| formula | symmetry | case | method | remark | result | experiment |
|---|---|---|---|---|---|---|
| monoclinic Ti$_8$C$_2$N | C2/m | isolated Sr solute atom | r2SCAN | - | E$_{sol}$(Sr) 4.22 eV; strontium solution energy E$_{sol}$ at saturation 4.22 eV; volume change per Sr solute atom 11.9 Å³ | - |
| Hg2Ni2OF6 | Fd-3m | (110) surface | r²SCAN+rVV10 | from the mean of two faces 0.3 eV apart; about 0.7 eV more on a face of like energy | electron affinity at the semilocal level 5.56 eV; ionization energy (IE) calculated with a semilocal XC functional 5.95 eV | - |
| monoclinic Bi$_7$Ru$_{16}$AsO$_{48}$ | Cm | - | r2SCAN | - | K$_0$ 124 GPa | - |
| hexagonal TiS | P6$_3$/mmc | - | PBEsol | - | ρ$_{calc}$ 4.65 g/cc; E$_{hull}$ (compound itself excluded from the hull) 50 meV per atom; DOS at the Fermi level 0.64 per eV per atom | density = 4.46 g/cm³ (hexagonal, theoretical density) |
| orthorhombic AgC$_4$N$_3$ | Ima2 | - | HSE06 | - | calculated E$_g$^dir 4.71 eV; calculated E$_g$ (with SOC) 4.66 eV | - |
| orthorhombic Fe$_5$Zn$_3$ | Cmmm | - | r2SCAN | - | K$_0$ 143 GPa | - |
| trigonal Sc$_2$Pd$_3$Sn | P-3m1 | - | r2SCAN | - | rigidity modulus 38 GPa; Young's modulus of elasticity 104 GPa | - |
| Sr2NdRuO6 | C2/m | - | r²SCAN+rVV10, without spin-orbit coupling, averaged at 300 K, over all directions | - | ⟨m$_h$*⟩ 4.96 m0 | - |